Simulation summary

* 3C-SiC in F-43m, interstitial Ge, in the lowest form on its migration path: DD-r²SCAN (remark: a rival form or path lies close; not checked against measurements) lowest eigenvalue of the elastic dipole tensor in charge state 0 (positive for lattice expansion) 18.3 eV, intermediate eigenvalue of the elastic dipole tensor in charge state 0 (positive for lattice expansion) 36.7 eV, highest principal component of the elastic dipole tensor, P_max (charge state 0, positive for expansion of the host) 50.2 eV
* diamond cubic Si in Fd-3m, B on Si's site next to interstitial Li, in its lowest form at each charge: DD-r²SCAN lowest eigenvalue of the elastic dipole tensor in charge state 0 (positive for lattice expansion) -8.4 eV, intermediate eigenvalue of the elastic dipole tensor in charge state 0 (positive for lattice expansion) -6.3 eV, highest principal component of the elastic dipole tensor, P_max (charge state 0, positive for expansion of the host) -6.3 eV